Simulation summary

formula; space group; functional; maximum absolute site-projected moment within Mn spheres [Bohr magnetons]
monoclinic CaMnI4; C2/m; HSE06 hybrid DFT; 4.65